DFT results

r2SCAN run on potassium aluminum tetrafluoride (KAlF₄) [No. 11] finished: electron effective mass me* along the c direction = 0.55 mₑ, electron effective mass m* parallel to the reciprocal axis a* = 0.58 mₑ, electron effective mass along [010] = 0.60 mₑ
r2SCAN+U run on Sr4CaFe5O15 [P4/m] finished: ⟨V_Bader⟩(Sr) = 15.0 Å³, ⟨V_Bader⟩(Ca) = 11.8 Å³, ⟨V_Bader⟩(Fe) = 6.6 Å³, ⟨V_Bader⟩(O) = 11.8 Å³
r2SCAN run on BaY(BO₃)₂ [No. 148] finished: λ_dip (reflectance) = 580 nm, reflectivity at the bottom of the spectral dip = 2 %
r2SCAN+U shifted to the HSE06 gap run on Mn3O2F4 [P-1] finished: static refractive index n(0) = 2.20, high-frequency dielectric constant ε∞ = 4.84, RI at 589 nm = 2.52, optical birefringence (λ → ∞) = 0.371, Δn(589 nm) = 0.242, threshold energy for direct absorption of 1 per micrometer = 1.52 eV
r2SCAN run on Ca₃Pd₅Ga₂ [No. 127] finished: bare plasma frequency ωpl = 4.62 eV, rms electron group velocity at EF = 7.37 ×10⁵ m/s, ρλ = 17.9 ×10⁻¹⁶ Ω m², minimum plasma energy ħω_p = 3.05 eV, maximum Drude plasma frequency = 6.74 eV, ρ × λ (best axis) = 9.09 ×10⁻¹⁶ Ω m²
r2SCAN run on CaSnO₂S [No. 99] finished: ⟨V_Bader⟩(Ca) = 12.4 Å³, ⟨V_Bader⟩(Sn) = 13.1 Å³, ⟨V_Bader⟩(O) = 14.1 Å³, ⟨V_Bader⟩(S) = 31.6 Å³
r2SCAN run on VNiZn2 [P4mm] finished: n(V 3d) per atom summed over filled states = 4.1, occupied V 3d band centre relative to EF = -1.68 eV, n(Ni 3d) per atom summed over filled states = 8.9, occupied Ni 3d band centre relative to EF = -2.13 eV, n(Zn 3d) per atom summed over filled states = 10, occupied Zn 3d band centre relative to EF = -7.70 eV
r2SCAN + SOC run on Cs2MgVF6 [Fm-3m] finished: mL(V) with spins along the a direction = -0.027 μ_B
r2SCAN+rVV10 run on Ba₂ZnAs₂ [No. 14] finished: enthalpy of formation = -1.07 eV/atom
r2SCAN+U run on Li₅CrO₄ [No. 10] finished: largest sphere-integrated spin magnetic moment = 2.46 μ_B
r2SCAN run on CeBi2Cu2O4S2 [I4/mmm] finished: n(S 3p) per atom summed over filled states = 5.0, occupied S 3p band centre relative to EF = -3.60 eV
r2SCAN+U run on Ca₂CrNb₂O₈ [No. 2] finished: K/G = 2.42, longitudinal sound velocity = 5.74 km/s, shear sound velocity = 2.96 km/s, Debye-averaged speed of sound = 3.31 km/s, Debye temperature = 424 K, κ_min = 1.2 W/mK
r2SCAN run on Mg₆Ag₁₀Zn [No. 162] finished: DOS(EF) = 0.31 per eV per atom
r2SCAN+rVV10 run on ScSnTe3 [P21/m] finished: (ρλ)_max (worst transport axis) = 83.8 ×10⁻¹⁶ Ω m²
r2SCAN+U run on KPbPuCl₆ [No. 102] finished: average net Bader charge per K atom = 0.87 e, average net Bader charge per Pb atom = 1.38 e, average net Bader charge per Pu atom = 2.09 e, average net Bader charge per Cl atom = -0.72 e
r2SCAN+rVV10 run on Ca₂SnTe₄ [No. 62] finished: average net Bader charge per Ca atom = 1.48 e, average net Bader charge per Sn atom = 0.85 e, average net Bader charge per Te atom = -0.95 e